DFT results

Crystal	Symmetry	System	Theory	Volume change [%]
WMoSe2Te2	P3m1	at 1.5 GPa	PBE+D3(BJ)	-2.650